Calculated properties

| Compound | Symmetry | Case | Functional | Result | observed |
|---|---|---|---|---|---|
| hexagonal LaHTe | P-6m2, no. 187 | - | r2SCAN+rVV10 | density 6.50 g/cm3; energy relative to competing phases -109 meV per atom; cohesive energy 4.53 eV atom⁻¹ | - |
| BaTiS3 | P63mc | start: r²SCAN | G₀W₀@r2SCAN | smallest direct energy gap from single-shot GW with r²SCAN orbitals and eigenvalues 0.85 eV; r2SCAN-based G0W0 direct–fundamental gap difference 0.00 eV | BaTiS3 (hexagonal, P63cm): band gap = 0.3 eV (approximate value) |
| SrYNiCoO5 | P4mm | - | DFT (r2SCAN) | enthalpy of formation -2.34 eV atom⁻¹ | - |
| BaNi2As4 | I4/mmm | - | DFT (r2SCAN) | density 6.24 g/cm3; energy relative to competing phases 60 meV per atom; cohesive energy 3.80 eV atom⁻¹; N(EF) 0.39 per eV per atom | - |
| TaNbCo4In2 | R-3m | - | DFT (r2SCAN) | E_AFM − EFM at the same geometry 100.6 meV per magnetic atom; change in E_AFM − EFM per 1% volume expansion -4.06 meV per magnetic atom; excess volume ΔV/V of the FM configuration over the antiparallel configuration -1.20 %; local moment size ratio mFM/m_AFM 0.89 | - |
| rhombohedral LuCrSe3 | R3c, no. 161 | - | r2SCAN+rVV10 | V/N 23.1 Å3/atom | - |
| Na3LaSb2 | P21/m | - | hybrid DFT (HSE06) | theoretical electronic band gap 1.32 eV | - |
| Ag3PS4 | P63mc | - | r2SCAN+D4 | density 4.72 g/cm3 | - |
| orthorhombic LiHSe | Ama2, no. 40 | - | DFT-PBE | enthalpy of formation -0.65 eV atom⁻¹ | - |
| monoclinic CrTiO3 | Cc, no. 9 | - | hybrid DFT (HSE06) | bandgap calculated with the HSE06 hybrid functional 1.80 eV | - |
| antiperovskite Mn3PtN | - | - | DFT (r2SCAN) | enthalpy of formation -0.66 eV atom⁻¹ | - |
| hexagonal KNaCu4Te4 | P63/mmc, no. 194 | - | DFT (r2SCAN) | density 5.50 g/cm3; energy relative to competing phases 31 meV per atom; cohesive energy 3.09 eV atom⁻¹; N(EF) 0.57 per eV per atom | - |